We ran PET-OMat-S (machine-learned potential) on CdAg2GeTe3S (P1) and found that its polycrystalline shear wave velocity is 1.535 km s⁻¹ and its Debye temperature (elastic) is 164.3 K. We ran r²SCAN on Nb2WSi3Ge3 (C2) and found that its polycrystalline shear wave velocity is 4.114 km s⁻¹ and its Debye temperature (elastic) is 548.4 K.